Computed values

When the Al/BeTe(001) contact is calculated with r2SCAN with HSE06 band edges (remark: this method failed a lab check: a barrier's change between two contacts on one III–V crystal; this method failed a lab check: a barrier's change between two nitrides or other such compounds on Si or Ge), the Ec − EF at the interface is 1.41 eV and the EF − Ev at the interface is 1.00 eV. When tetragonal Li-Sr-Zn compound Li₂SrZn₄ (No. 139) is calculated with r²SCAN, the net magnetization is 0.00 μB/atom. We ran r2SCAN+rVV10 on a cubic MgO(100)/tetragonal InPS₄(100) stack and found that its work of interfacial separation is 0.196 J m⁻², its shortest nearest-neighbour distance across the interface is 2.92 Å and its dipole-induced potential shift at the interface is 0.0446 eV. We ran r2SCAN+rVV10 on Fe(110) bonded to rutile-type TiO₂(100) and found that its film–substrate separation is 1.38 Å. When a film of trigonal Se(101̄0) on orthorhombic Si₂N₂O(010) is calculated with r2SCAN+rVV10 with HSE06 band edges, the valence-band edge of Se above that of Si₂N₂O is 1.31 eV and the conduction-band edge of Se above that of Si₂N₂O is -3.76 eV. We ran r2SCAN+rVV10 on a cubic Ti₂C(111)/cubic ZrO₂(111) stack and found that its shortest nearest-neighbour distance across the interface is 2.05 Å and its dipole-induced potential shift at the interface is 1.07 eV. We ran r2SCAN+rVV10 on a hexagonal MnTe(0001)/cubic BeTe(111)B stack and found that its work of interfacial separation is 0.366 J m⁻², its shortest nearest-neighbour distance across the interface is 2.46 Å and its dipole-induced potential shift at the interface is -0.999 eV. When Pnma NiSi(001) on Cmcm InPO4(011) is calculated with r2SCAN+rVV10, the shortest nearest-neighbour distance across the interface is 1.68 Å and the dipole-induced potential shift at the interface is -2.13 eV. When a hexagonal MoC(112̄0)/tetragonal Zr₃GeO₈(101) stack is calculated with r2SCAN+rVV10, the shortest nearest-neighbour distance across the interface is 2.03 Å and the dipole-induced potential shift at the interface is 0.492 eV. We ran r2SCAN+rVV10 on a cubic AuZn(110)/orthorhombic Ba₂ZnAs₂(010) stack and found that its shortest nearest-neighbour distance across the interface is 2.43 Å and its dipole-induced potential shift at the interface is 2.51 eV. We ran r2SCAN+rVV10 on a trigonal ZrSe₂(0001)/monoclinic BiVO₄(110) stack and found that its work of interfacial separation is 0.286 J m⁻², its shortest nearest-neighbour distance across the interface is 3.18 Å and its dipole-induced potential shift at the interface is -0.00312 eV. We ran r2SCAN+rVV10 on Rh(111) bonded to ZnO(101̄0) and found that its film–substrate separation is 2.09 Å.